Computed values

compound & symmetry & method & formation energy [eV/atom] \\
\hline
Ag₅SeF₂ & Cm & r2SCAN meta-GGA & -0.60 \\
V₅Pt₄Ga & P4/mmm & r2SCAN meta-GGA & -0.59 \\